First-principles data

Formula & System & Theory & Peak restoring force F$_{max}$ on SiH$_{3}$ [eV/Å] & Δz of SiH$_{3}$ at F$_{max}$ [angstrom] & Outgoing polar angle θ$_{out}$ of SiH$_{3}$ at the point of escape [degrees] & Lateral kinetic energy of SiH$_{3}$ as it clears the surface [eV] & Rotational and vibrational kinetic energy of SiH$_{3}$ on leaving the surface [eV] & Kinetic energy of the substrate when the SiH$_{3}$ group clears the surface [eV] \\
\hline
Si(111), with one H on each top Si atom, then modified (added H: 6.9 per nm²) & recoil ejection of SiH3 from the surface, kick along the outward normal to the group SiH3 as a whole, which has 1 Si-Si bond to the surface and whose Si lies 0.68 Å below the highest atom, 1.15 nm² cell at 0 K, one trajectory after a recoil of 3.853 eV & r²SCAN molecular dynamics & 2.04 & 0.66 & 12 & 0.01 & 0.00 & 0.31 \\